Task: estimate the DFT (PBE) result for WIrO4 in I41md.
Answer: density of states within about 0.4 eV of the Fermi level 0.487 states/eV per atom, shear modulus (Hill average) 72.33 GPa, Young's modulus (Hill average) 197.5 GPa, elastic constant C11 427.4 GPa, elastic constant C12 44.10 GPa and elastic constant C13 232.2 GPa

Q: What does DFT (PBEsol) give for Ga substituting for Ge in monoclinic WMoGeSi3 in #8 (with 25% gallium)?
A: The density of states within about 0.4 eV of the Fermi level is 0.220 states/eV per atom.

Task: estimate the r2SCAN+SOC result for neutral antisite Mo on the W sublattice in trigonal W2Mo in #164 (27-atom supercell).
Answer: density of states within about 0.4 eV of the Fermi level 0.462 states/eV per atom

Q: What does rev-vdW-DF2 give for neutral antisite Ta on the Mo sublattice in hexagonal TaMoTe4 in #187 (24-atom supercell) (remark: doubtful)?
A: The density of states within about 0.4 eV of the Fermi level is 0.596 states/eV per atom.

Task: estimate the DFT (PBEsol) result for a neutral native Mn interstitial in hexagonal MnTe (manganese telluride) in #194 (32-atom supercell) (remark: not the ground state).
Answer: density of states within about 0.4 eV of the Fermi level 0.912 states/eV per atom, spin polarisation near the Fermi level -26.38 % and net spin moment of the cell 60.94 μB

Q: What does MS2 give for S substituting for As (site 2 of 2) in trigonal In3NAs2 in #156 (with 25% sulfur)?
A: The density of states within about 0.4 eV of the Fermi level is 0.206 states/eV per atom.

Task: estimate the DFT-LDA result for Zr substituting for Ca in orthorhombic LiCaCu4 in #65 (doped with 25% Zr, biaxially strained by +0.5% in the (100) plane ({11-20} in parent hexagonal indices)).
Answer: density of states within about 0.4 eV of the Fermi level 0.486 states/eV per atom

Task: estimate the r2SCAN+rVV10 result for Co substituting for Pd (next to 12 Pd) in trigonal PtPd2 in #164 (substituted fraction x = 1/16) (remark: doubtful).
Answer: density of states within about 0.4 eV of the Fermi level 1.210 states/eV per atom and spin polarisation near the Fermi level -28.28 %

Q: What does r2SCAN+SOC give for monoclinic Sn4S4SeTe3 in #8?
A: The density of states within about 0.4 eV of the Fermi level is 0.172 states/eV per atom.

Q: What does DFT-LDA give for orthorhombic Zr4CN3 in #47?
A: The density of states within about 0.4 eV of the Fermi level is 0.315 states/eV per atom.

Task: estimate the DFT-LDA result for Ge substituting for Al in cubic MnAl12 in #204 (substituted fraction x = 1/24).
Answer: density of states within about 0.4 eV of the Fermi level 0.306 states/eV per atom

Task: estimate the DFT-LDA result for a neutral Si-site vacancy (site 3 of 4) in monoclinic IrPt2PdSi4 in #6 (biaxial ε∥ = +2%, (001) plane in the ordered lattice's basis, cell size 32 atoms).
Answer: density of states within about 0.4 eV of the Fermi level 0.310 states/eV per atom

Task: estimate the r2SCAN meta-GGA result for Y substituting for Ba in Ba2NbRuO6 in Fm-3m (1 in 8) (remark: doubtful).
Answer: density of states within about 0.4 eV of the Fermi level 0.243 states/eV per atom and spin polarisation near the Fermi level -82.99 %

Task: estimate the DFT (PBE) result for O substituting for N (next to 1 Hf and 5 Zr) in tetragonal HfZr2N3 in #139 (substituted fraction x = 1/15).
Answer: density of states within about 0.4 eV of the Fermi level 0.333 states/eV per atom

Q: What does DFT-LDA give for BaTiTe3 in P63/mmc?
A: The density of states within about 0.4 eV of the Fermi level is 0.515 states/eV per atom.

Q: What does DFT (PBEsol) give for Cl substituting for Te in a sheet of HfTeS2 (with 12.5% chlorine)?
A: The density of states within about 0.4 eV of the Fermi level is 0.148 states/eV per atom.

Q: What does DFT (PBE) give for In substituting for Sn (site 1 of 6) in trigonal AuCuSn2 in #156 (with 16.7% indium)?
A: The density of states within about 0.4 eV of the Fermi level is 0.354 states/eV per atom.

Q: What does DFT (PBE) give for tetragonal LuScAs2 in #123?
A: The density of states within about 0.4 eV of the Fermi level is 0.138 states/eV per atom.

Task: estimate the PW91 result for a 2D sheet of HfVS4.
Answer: density of states within about 0.4 eV of the Fermi level 0.433 states/eV per atom, spin polarisation near the Fermi level 88.57 % and largest spin moment on one atom 1.204 μB

Task: estimate the rev-vdW-DF2 result for Mo4O2Se3Te3 in Pm.
Answer: density of states within about 0.4 eV of the Fermi level 0.366 states/eV per atom

Q: What does rSCAN give for monoclinic Si8C7Ge in #6?
A: The density of states within about 0.4 eV of the Fermi level is 0.072 states/eV per atom.

Q: What does PBE+D3(BJ) give for hexagonal NbW2MoSe8 in #187?
A: The density of states within about 0.4 eV of the Fermi level is 0.217 states/eV per atom.

Task: estimate the DFT-LDA result for a neutral Te-site vacancy in trigonal PdTeSe in #156 (27-atom supercell).
Answer: density of states within about 0.4 eV of the Fermi level 0.480 states/eV per atom

Q: What does DFT (PBEsol) give for Sc substituting for Lu in LuIn3 in Pm-3m (1 in 8) (remark: doubtful)?
A: The density of states within about 0.4 eV of the Fermi level is 0.371 states/eV per atom.